Task: estimate the revTPSS result for β-SiC (-3.6% equibiaxial strain in (001)).
Answer: mh* (harmonic average over directions) 0.530 mₑ, strain energy 38.89 meV atom⁻¹ and mean in-plane stress σ∥ (positive = tensile) -17.53 GPa
Experimentally, unstrained SiC (3C, F-43m) has a hole mass of 0.45 m_e.

Q: What does LDA give for InScN2 [P-4m2]?
A: The mh* (harmonic average over directions) is 1.069 mₑ, the shear modulus (VRH average) is 44.96 GPa, the E_VRH is 122.7 GPa, the C11 is 246.1 GPa and the C12 is 84.58 GPa.